Simulation summary

CrVO5 (P21/m) was studied in r2SCAN+U+rVV10, where its B_0 equals 87 GPa.
Within LDA, rhombohedral MoOs2Ir2 (R-3m) is found to have a B_0 of 391 GPa.
Within r2SCAN+U+rVV10, CuGa2Si4O12 (P21) is found to have a B_0 of 62 GPa.
Within r2SCAN, rhombohedral Ga2ZrSe2S2 (R3m) is found to have a B_0 of 25 GPa.
Within r2SCAN+rVV10, TlScS2 (R-3m) is found to have a B_0 of 59 GPa.
tetragonal Zn15PtTe16 (I-42m) was studied in r2SCAN+rVV10, where its B_0 equals 53 GPa.
Within r2SCAN+rVV10, triclinic NaLiSn3O7 (P-1) is found to have a B_0 of 61 GPa.
Within r2SCAN+rVV10, KCa2La5Eu4 (P-3m1) is found to have a B_0 of 17 GPa.
Ba4Nb6O13 (I4mm) was studied in r2SCAN, where its B_0 equals 165 GPa.
monoclinic V17S32 (C2/m) was studied in PBEsol, where its B_0 equals 52 GPa.
tetragonal KB5C (P4/nmm) was studied in r2SCAN, where its B_0 equals 156 GPa.
Within r2SCAN, cubic TiV7C8 (Fm-3m) is found to have a B_0 of 315 GPa.